Computed values

amorphous In2O3, In atom (bonded to 6 O; 3.95 Å from the defect) at an O vacancy holding one H (charge +1; as H on metal; the missing O was bonded to 4 In; nearest metals In at 2.1 Å, In at 2.1 Å, In at 2.4 Å, In at 2.5 Å and In at 3.5 Å); LAK on r2SCAN geometries (remark: such values missed their lab check, which had only other elements; a learned potential made the glass); ¹¹⁵In NMR quadrupolar coupling parameter C_Q -95 MHz
three-step thermal ALD of Rh on the Rh(100) surface with sequential [RhCl(CO)2]2, O2 and H2 exposures, doses: 10 Pa for 2 s then 100 Pa for 10 s then 100 Pa for 10 s, with 5 s purges; a mean-field microkinetic model on RPBE//rev-vdW-DF2 (worse than guessing on published processes) (remark: this model missed its lab check; the model has no sink for the precursor's carbon, so any that stays limits growth; saturation is unsure, as dense layers rebuild the surface; unlimited, CVD-like growth from an endless supply of gas); net Rh gain per ALD cycle at a substrate temperature of 200 °C 9.4 atoms/nm²; net Rh gain per ALD cycle at a substrate temperature of 300 °C 330 atoms/nm²
HfO2 (space group Pca21), F on O's site next to N on O's site, charge +1, spin 1/2, on the O site with 3 Hf at a mean 2.10 Å and the O site with 3 Hf at a mean 2.10 Å, about C1 symmetry, nucleus: Hf with 5 O at 2.03 to 2.20 Å, 1 N at 2.16 Å and 1 F at 2.34 Å, 2.16 Å from the atom with the most spin; DD-PBE0 on HSE06 geometries (remark: the electron may be partly the host's own); site spin magnetisation (Voronoi-cell integration) -0.007 electrons
TaC (space group Fm-3m), Ar trapped at a vacancy of C, Ar next to 6 Ta and 12 C, including the vacancy's formation, Ar taken from Ar gas, removed C referred to the pure element; RPBE on rescaled r2SCAN geometries (remark: not checked against measurements); dissolution energy neglecting zero-point vibrations 10.09 eV; E_sol incl. r2SCAN ZPE 10.14 eV
Ru2Al3 (space group I4/mmm), Os2Al3-type structure, in tension along [110], other stresses relaxed; DFT (r2SCAN) (remark: past the first instability in r2SCAN); minimum acoustic wave modulus ρv_min² (10% strain in tension) 8.1 GPa; minimum acoustic wave modulus ρv_min² (12.5% strain in tension) -16.2 GPa; minimum acoustic wave modulus ρv_min² (20% strain in tension) -31.6 GPa
clean (010) surface of β-Ga2O3, F atom (in F5W; bonded to W; F-W 1.86 Å) of reacted WF6 (split into F5W (on Ga and O) and F (on Ga)), adsorption density 0.73 nm⁻²; r2SCAN ΔSCF on r2SCAN+rVV10 geometries (remark: not checked against measurements; the surface is metastable, as it has a lower form; other products may be lower); initial-state component of the F 1s binding energy shift with respect to F bound to W in gaseous WF6 -1.36 eV
N_O-H complex near the a-Al2O3/a-InGaZn4O7 interface, 6.4 Å from interface 1 on the amorphous InGaZn4O7 side; hybrid DFT (HSE06) (remark: one site in one model); total spin moment in charge state +6 0.00 μB
clean Ge(111)-2×2 with adatoms, reaction NH3(g) → NH2* + H* (dissociative adsorption; NH2 goes to the Ge adatom and H to the Ge rest atom) at an adatom and the nearest rest atom (bare Ge and bare Ge), 1.66 nm² cell; transition-state theory on r2SCAN+rVV10 (remark: this method missed its lab check on barriers); log rate (base 10, s⁻¹ per free site) with the gas at 1 Torr as the initial state, at 300 °C -0.4; log rate (base 10, s⁻¹ per free site) with the gas at 1 Torr as the initial state, at 400 °C 0.0; log rate (base 10, s⁻¹ per free site) with the gas at 1 Torr as the initial state, at 500 °C 0.3; log₁₀ of the first-order rate constant for reaction from the adsorbed state, in s⁻¹, at 300 °C 5.9; log₁₀ of the first-order rate constant for reaction from the adsorbed state, in s⁻¹, at 400 °C 6.8; log₁₀ of the first-order rate constant for reaction from the adsorbed state, in s⁻¹, at 500 °C 7.4
gaseous SnEtCl3, name: trichloro(ethyl)tin; binary-encounter-Bethe (BEB) theory on G0W0 levels//ωB97X-D3(BJ) (remark: this method missed its lab check); total electron-impact ionization cross section at the peak 19.5 Å²
amorphous In-Ga-Zn-O (In:Ga:Zn = 1:3:6), O atom (of a hydroxyl; neighbours Zn at 1.96 Å (which has 4 O), Zn at 2.01 Å (4 O); H at 0.969 Å; 0.97 Å from the defect) at interstitial H (charge -1; as a hydroxyl; nearest metals Ga at 2.3 Å, Zn at 2.3 Å, Zn at 2.6 Å, Zn at 2.7 Å and Zn at 2.8 Å); DFT (r2SCAN) (remark: not checked against measurements; a learned potential made the glass; metals trap two of the electrons, and in HSE06 such forms are almost never as stable as charge +1; without the cell's charged background, about 0.2 eV higher per unit of positive charge; with the core hole its sign may differ); O 1s binding energy shift in the initial-state approximation, relative to the O mean in the pristine film -0.24 eV; O 1s BE shift (initial state only, same atom, defective minus pristine) -0.43 eV
a-Ga-Zn-O (cation ratio Ga:Zn = 2:1), Ga atom (neighbours O at 1.83, 1.87 and 1.89 Å; nearest metal Zn at 2.75 Å; 1.82 Å from the defect) with the most spin in its sphere at an O vacancy (charge +1; the missing O was bonded to 2 Ga and 1 Zn; nearest metals Ga at 1.8 Å, Zn at 1.9 Å, Ga at 2.2 Å, Ga at 2.7 Å and Zn at 3.3 Å); HSE06 on r2SCAN geometries (remark: not checked against measurements; a learned potential made the glass; this method's Ga and In couplings were 30 to 70% too small in two measured radicals; the isotropic part lacks core polarization; this form is never the stable one in HSE06); ⁶⁹Ga Fermi-contact hyperfine constant 2250 MHz; smallest-magnitude ⁶⁹Ga A-tensor principal value 2168 MHz; intermediate-magnitude ⁶⁹Ga A-tensor principal component 2172 MHz; gallium-69 principal hyperfine parameter A of largest magnitude 2409 MHz
surface step SiBr3CH3* → SiBr3* + CH3* on silicon/titanium-terminated C54-TiSi2(131), cell axes a < b < c; RPBE//rev-vdW-DF2 (remark: only an estimate, as no saddle converged; further bonds break past the saddle); E_a from the adsorbed reactant 1.09 eV; transition-state energy referenced to the vapor-phase reactant 1.01 eV